DFT results

Compound & Symmetry & Case & Method & Remark & Result & lab value \\
\hline
monoclinic AlSn3C3N & Pm & - & GGA-PBEsol & - & lowest zone-center optical phonon frequency (negative if imaginary) 96.94 cm-1 & - \\
hexagonal NaSnP & P63mc & - & rev-vdW-DF2 & - & ΔH_f -0.33 eV/atom & - \\
orthorhombic CsBaBr3 & Pnma & - & GGA-PBEsol & - & bulk elastic modulus 15 GPa & - \\
orthorhombic Ti2HfSn & Cmcm & - & GGA-PBEsol & - & V/N 18.5 Å³/atom & - \\
trigonal copper indium diselenide (CuInSe2) & P3m1 & - & optB88-vdW & - & ΔH_f -0.37 eV/atom & CuInSe2 (I-42d): formation enthalpy -200 kJ/mol \\
rhombohedral TaNb2WO6 & R3 & - & MGGAC & - & near-Fermi-level density of states (DOS, window half-width ≈ 0.4 eV) 0.568 states/eV per atom & - \\
B2 RhIn & - & - & PET-OMAD-S (machine-learned potential) & without LO-TO splitting & highest-frequency Γ mode without LO–TO splitting 176 cm-1 & - \\
rhombohedral InSbTe3 & R3m & - & optB88-vdW & - & V/N 33.4 Å³/atom & - \\
cubic Nb3Ir & Pm-3n & - & MACE-MPA-0 (machine-learned potential) & without LO-TO splitting & highest-frequency Γ mode without LO–TO splitting 242 cm-1 & - \\
monoclinic ordered InSe0.5S0.5 & Cm & - & HSE06+D3(BJ) & - & calculated direct gap E_g,dir 2.173 eV & - \\
2H-tungsten telluride & - & -0.8% uniaxial strain along [0001] & r2SCAN+rVV10 & - & V/N 25.5 Å³/atom & - \\
tetragonal K2TlTaSe4 & I-42m & - & DD-r2SCANH & - & calculated energy band gap 3.63 eV & - \\
rhombohedral Nb2NiAl3 & R-3m & - & r²SCAN & - & near-Fermi-level density of states (DOS, window half-width ≈ 0.4 eV) 0.568 states/eV per atom; highest Γ-point phonon frequency of the simulation cell 541.1 cm-1 & - \\
BAl2N3 & Cc & +2% biaxial strain in the (100) plane & r²SCAN & - & V/N 9.1 Å³/atom & - \\
orthorhombic ordered Ga0.2Al0.8As0.8Sb0.2 & Imm2 & on the lattice of InAl4As4Sb & HSE12 & - & calculated energy band gap 1.93 eV & - \\
hexagonal NaAgSe & P63/mmc & - & r2SCAN0 & - & calculated energy band gap 1.62 eV & - \\
orthorhombic GaAl2P3 & Imm2 & +1% uniaxial strain along [100] & r²SCAN & - & lowest zone-center optical phonon frequency (negative if imaginary) 124.9 cm-1; average κ_L at 300 K 45.38 W m⁻¹ K⁻¹; isotropic average of the lattice thermal conductivity tensor at 300 K in the absence of isotopic disorder 46.59 W m⁻¹ K⁻¹ & - \\
tetragonal IrCu & I41/amd & - & r²SCAN & - & V/N 13.0 Å³/atom & - \\
orthorhombic Zr3Sn & Cmcm & on the lattice of Ti3Sn & r²SCAN & - & lowest zone-center optical phonon frequency (negative if imaginary) 95.50 cm-1 & - \\
monoclinic Ca2Os2Ge2C & C2/m & - & HSE06 & without LO-TO splitting & highest-frequency Γ mode without LO–TO splitting 933 cm-1 & - \\
monoclinic ordered HfS1.5Te0.5 & Pm & - & r2SCAN+D3(BJ) & doubtful: the gap is so narrow that the bands may be crossed or inverted & calculated energy band gap 0.14 eV & - \\
ScGaAlN3 & I4mm & +4.5% biaxial strain in the (110) plane & PET-MAD-S 1.6+D3(BJ) (machine-learned potential) & - & V/N 10.2 Å³/atom & - \\
LaCuGa2Al & Imm2 & on the lattice of LaPtGa2Al & optB88-vdW & - & near-Fermi-level density of states (DOS, window half-width ≈ 0.2 eV) 0.282 states/eV per atom & - \\
monoclinic SrZnF5 & C2/c & - & GGA-PBEsol & - & near-Fermi-level density of states (DOS, window half-width ≈ 0.4 eV) 0.774 states/eV per atom; arithmetic mean of the Voigt and Reuss shear moduli 19.76 GPa; polycrystalline Young's modulus (Hill) 53.57 GPa; VRH Poisson's ratio 0.355; speed of sound (longitudinal, polycrystalline) 4.855 km s⁻¹; isotropic aggregate V_S 2.299 km s⁻¹ & - \\